compound & space group & case & functional & result \\
\hline
In3Te4 & R-3m, #166 & -1.5% uniaxial strain along [1-100] & rev-vdW-DF2 & D(E) averaged from about 0.2 eV below to about 0.2 eV above E_F 0.222 states/eV per atom \\
AgAl4 & R-3m & -1% uniaxial strain along [11-20] & r²SCAN & D(E) averaged from about 0.2 eV below to about 0.2 eV above E_F 0.295 states/eV per atom; strain energy E_s 0.484 meV/atom; uniaxial normal stress (compression negative) -0.878 GPa \\
NbPt & Pmma & - & HSE06 & D(E) averaged from about 0.2 eV below to about 0.2 eV above E_F 0.612 states/eV per atom; Fermi-surface average of v_F 5.036 10⁵ m/s \\
α-Sr2VO4 & I4/mmm & +3% biaxial strain in the (001) plane & LDA & D(E) averaged from about 0.2 eV below to about 0.2 eV above E_F 0.460 states/eV per atom; spin polarisation in the vicinity of the Fermi level 74.32 %; maximum site-projected spin moment 0.525 μ_B \\
B19 MoPt & - & -2.4% biaxial strain in the (010) plane, other dimensions held & MS-PBEl & D(E) averaged from about 0.2 eV below to about 0.2 eV above E_F 0.665 states/eV per atom; Fermi-surface average of v_F 3.871 10⁵ m/s; strain energy E_s 44.30 meV/atom; avg. in-plane stress (+ = tension) -20.63 GPa \\
Ta3Mn & P4/mmm, #123 & - & BLYP & D(E) averaged from about 0.2 eV below to about 0.2 eV above E_F 1.045 states/eV per atom; Fermi-surface average of v_F 4.384 10⁵ m/s \\
Ti4CdC2P & P-6m2, #187 & - & r²SCAN & D(E) averaged from about 0.2 eV below to about 0.2 eV above E_F 0.562 states/eV per atom \\
PtBiTe & Pmn2_1, #31 & +1.6% uniaxial strain along [001] & LDA & D(E) averaged from about 0.2 eV below to about 0.2 eV above E_F 0.533 states/eV per atom \\
NbWMo2 & F-43m, #216 & - & LAK & D(E) averaged from about 0.2 eV below to about 0.2 eV above E_F 0.456 states/eV per atom; Fermi-surface average of v_F 7.516 10⁵ m/s \\
Si4C3Ge & P-43m, #215 & at 1.5 GPa & MS1 & D(E) averaged from about 0.2 eV below to about 0.2 eV above E_F 0.118 states/eV per atom \\
ZrHfN2 & R-3m, #166 & - & r²SCAN & D(E) averaged from about 0.2 eV below to about 0.2 eV above E_F 0.308 states/eV per atom; Fermi-surface average of v_F 8.560 10⁵ m/s; free-carrier plasma energy averaged over all directions 7.868 eV; bare in-plane plasma frequency ω_p,ab 8.204 eV; ħω_p,c 7.148 eV; ⟨ρλ⟩ (orientational average) 7.802 10⁻¹⁶ Ω m² \\
Mo2CoB2 & Immm, #71 & - & r²SCAN+SOC & D(E) averaged from about 0.2 eV below to about 0.2 eV above E_F 0.519 states/eV per atom \\
Mo3Rh2Pt & P-6m2 & - & HSE06 & D(E) averaged from about 0.2 eV below to about 0.2 eV above E_F 0.675 states/eV per atom \\
TiRuPtAl & P4mm, #99 & - & PBEsol & D(E) averaged from about 0.2 eV below to about 0.2 eV above E_F 0.500 states/eV per atom; Fermi-surface average of v_F 3.082 10⁵ m/s; G_H 86.31 GPa; aggregate Young's modulus Y (VRH) 228.7 GPa; C11 287.8 GPa; C12 203.2 GPa \\
ZrPt2Zn & P4/mmm, #123 & - & r²SCAN & D(E) averaged from about 0.2 eV below to about 0.2 eV above E_F 0.636 states/eV per atom; Fermi-surface average of v_F 4.046 10⁵ m/s \\
Hf4CoAl & I422, #97 & - & r²SCAN & D(E) averaged from about 0.2 eV below to about 0.2 eV above E_F 0.896 states/eV per atom; G_H 35.70 GPa; aggregate Young's modulus Y (VRH) 98.00 GPa; C11 179.8 GPa; C12 118.7 GPa; C13 99.33 GPa \\